{"formula": "CaP", "sg": "P-62m", "xc": "DFT (r2SCAN)", "net magnetization [μB per atom]": 0.00}